When Zn on Ge's site in rutile GeO2 (space group P42/mnm) (net spin 1 μB at charge -1 and 0 μB at charge -2) is calculated with HSE (remark: from an extrapolated curve; such barriers missed their lab check, and real ones can be far lower), the hole capture barrier Eb (classical, CCD, initial charge state q = -2) is 0.04 eV.

We ran r²SCAN on a silicon–germanium defect pair (Si_Al–Ge_Al) in aluminium nitride (charge state 0) (remark: such values missed their lab check, which had only other elements) and found that its defect-induced change in the 2p binding energy of one aluminum atom 2.6 Å from the center of the defect (initial-state model, relative to the perfect crystal) is 0.03 eV, its ΔEB(Al 2p) relative to the perfect crystal (initial state, mean of 2 atoms 3.4 Å from the defect centre) is 0.33 eV, its defect-induced change in the 2p binding energy of one aluminum atom 3.5 Å from the center of the defect (initial-state model, relative to the perfect crystal) is 0.08 eV, its Al 2p BE(defective) − BE(pristine), initial state only, 2-atom mean for the lower-valued of 2 kinds of site at 4.1 Å from the defect centre is 0.01 eV, its Al 2p BE(defective) − BE(pristine), initial state only, 2-atom mean for the higher-valued of 2 kinds of site at 4.1 Å from the defect centre is 0.32 eV and its ΔEB(Al 2p) relative to the perfect crystal (initial state, mean of 2 atoms 4.4 Å from the defect centre) is -0.03 eV.

We ran CCSD(T)//ωB97X-D3(BJ) on the gas-phase DEA pathway of TiF4(PH3) with TiF4⁻ as the ionic fragment and PH3 as the neutral fragment (remark: not checked against measurements; some of this molecule's thresholds have a large triples correction) and found that its thermodynamic threshold (T = 0 K) is -1.42 eV.

We ran binary-encounter-Bethe (BEB) theory on G0W0 levels//ωB97X-D3(BJ) on gaseous Rh(O)H (name: hydridooxorhodium) (remark: not checked against measurements) and found that its 10 eV total electron ionisation (EI) cross-section is 0.0908 Å², its 12 eV total electron ionisation (EI) cross-section is 0.582 Å², its 15 eV total electron ionisation (EI) cross-section is 1.64 Å², its 20 eV total electron ionisation (EI) cross-section is 3.47 Å², its 30 eV total electron ionisation (EI) cross-section is 5.77 Å² and its 50 eV total electron ionisation (EI) cross-section is 7.66 Å².

When a tetragonal-phase (P4mm) BaTiO3 (001) capacitor with a SrO-ended SrRuO3(001) lower electrode and an Au(001) upper electrode, shorted (17 cation planes thick, ending in TiO2, cubic perovskite SrRuO3 and fcc Au strained to fit the film, abrupt single-domain model, polarized away from the top interface, reached by spontaneous reversal from the opposite polarity, at the interface that the polarization points toward) is calculated with r2SCAN+rVV10 (remark: not checked against measurements), the areal density of Ti(film)–Sr(electrode) contacts is 25.4 per nm², the shortest Ti(film)–Sr(electrode) distance is 3.41 Å, the average Ti–Sr contact length (Ti in the film, Sr in the electrode) is 3.41 Å, the areal density of Ba(film)–Sr(electrode) contacts is 6.4 per nm², the shortest Ba(film)–Sr(electrode) distance is 3.99 Å and the average Ba–Sr contact length (Ba in the film, Sr in the electrode) is 3.99 Å.

We ran LAK on r2SCAN geometries on an O atom (bonded to 2 Ga and 2 Zn; to 2 Ga and 1 Zn without the defect; 3.06 Å from the defect) at interstitial H (charge +1; as a hydroxyl; nearest metals Ga at 2.4 Å, Zn at 2.7 Å, Ga at 2.8 Å, Zn at 2.8 Å and Ga at 3.4 Å) in amorphous GaZnO_x (Ga/Zn = 1/1) (remark: such values missed their lab check; a learned potential made the glass) and found that its ¹⁷O quadrupole coupling constant (C_Q) is 2.14 MHz.

When the reaction Sc* + 3 F* + 2 Ga(NMe2)3(g) → Sc vacancy + ScF(NMe2)2(g) + 2 GaF(NMe2)2(g) at a top Sc atom (originally bonded to 6 F) on ScF3(100) at its sixfold site (1.62 nm² cell) is calculated with RPBE//r2SCAN+rVV10 (remark: r2SCAN+rVV10 missed its lab check on which materials etch; includes a rearrangement of the surface; the vacancy's form may be peculiar to r2SCAN+rVV10), the ΔE_overall per atom removed is 5.03 eV.

When an antimony atom occupying a zinc lattice site (Sb_Zn) in ordered Mg0.5Zn0.5O (space group Pmc21, No. 26) (ordered phase of the alloy) is calculated with r2SCAN with HSE06 band edges (remark: an unsure finite-size correction; such peaks were too low in GaN), the emission peak energy for radiative electron capture in charge state +3 is 0.98 eV.

When the gas-phase abstraction Al(CH3CH(CH3)O)(CH3)2 + H → Al(CH3C(CH3)O)(CH3)2 + H2 is calculated with PW6B95-D3(BJ)//ωB97X-D3(BJ), the ΔrH(298 K) is -55.2 kJ mol⁻¹.

When an antimony atom occupying a gallium lattice site (Sb_Ga) in beta-gallium sesquioxide (space group C2/m, No. 12) (6-coordinate Ga site, mean Ga–O bond length 2.00 Å, spin-only moments 0 μB (charge +2) and 1 μB (charge +1)) is calculated with HSE (remark: one charge is never the lowest (negative U); the host also self-traps holes; such barriers missed their lab check, and real ones can be far lower), the hole capture barrier Eb (classical, CCD, initial charge state q = +1) is 1.05 eV.

When a platinum atom occupying an aluminum lattice site (Pt_Al) in ordered Sc0.125Al0.875N (space group Cm, No. 8) (chemically ordered alloy, 2a site, 4 N neighbors, mean bond length 1.91 Å) is calculated with G0W0@r2SCAN + r2SCAN relaxation energies (remark: spin-orbit coupling matters here, and is left out; less sure for a partly filled d or f shell; an unsure finite-size correction; the host's gap may be too narrow; not converged with the cell's size; not checked against measurements), the triple acceptor level (-3/-2) above Ev is 4.32 eV.

We ran RPBE//rev-vdW-DF2 on SiH2I(ads) on (Co,Si)-terminated CoSi(100) with Cl preadsorbed at 8.5 nm⁻² (in-plane cell area 1.17 nm²) (remark: the same calculation in rev-vdW-DF2 missed its lab check on clean surfaces; the surface itself rearranges; the layer rearranges into a higher form than its reference, and a lower one may exist) and found that its E_form (ref. SiH4(g), HI(g), H2(g)) is 0.89 eV and its change in adsorption energy relative to the clean surface (positive = weaker binding) is 2.67 eV.